Compound; Space group; Method; Magnetic moment [μB/atom]
Heusler Pd2TiSn; Fm-3m; rVV10; 0.0
CoB; Pnma; r2SCAN-L; 0.0